Computed values

[PBEsol] rocksalt MgO, Hf-for-Mg substitution (Hf_Mg), q = +1, spin S = 1/2: nearest-neighbor Hf–O distance (2 O atoms) = 2.08 Å, interatomic distance r(Hf–O) to the 3rd through 6th closest O atoms = 2.17 Å